With M08-SO, we obtain for Al2SnSe (I-42d) a calculated band gap of 3.32 eV.